DFT results

Within HISS, an O vacancy near the interface of orthorhombic Hf0.5Zr0.5O2(100) on amorphous Al2O3 (4.6 Å into the orthorhombic Hf0.5Zr0.5O2 from interface 2, at a site bonded to 1 Hf + 2 Zr) (remark: one site in one model; a metastable level in HSE06; the same calculation in HSE06 missed its lab check) is found to have an ε(0/-1) − E_VBM (orthorhombic Hf0.5Zr0.5O2) of 5.99 eV and an ε(-1/-2) − E_VBM (orthorhombic Hf0.5Zr0.5O2) of 5.82 eV.